First-principles data

r2SCAN+rVV10 with HSE06 band edges run on CsOH·3H2O (space group P21/c), K on Cs's site finished: unpaired electrons (charge +1) = 1, unpaired electrons (charge 0) = 0.00
r2SCAN with HSE06 band edges run on monoclinic Ca5SeS4 (space group #12), Se vacancy (VSe) (remark: further charges may be stable) finished: unpaired electrons (charge +2) = 0.00, unpaired electrons (charge +1) = 1, unpaired electrons (charge 0) = 0.00
r2SCAN+rVV10 with HSE06 band edges run on rhombohedral Bi2TeS2 (space group #160), S antisite on the Bi site (SBi), site 3a at 0 0 0 finished: unpaired electrons (charge +1) = 0.00, unpaired electrons (charge 0) = 1, unpaired electrons (charge -1) = 0.00
r2SCAN with HSE06 band edges run on rhombohedral CaSc2TiO6 (space group #146), Nb-on-Ti substitution (NbTi) finished: unpaired electrons (charge +1) = 0.00, unpaired electrons (charge 0) = 1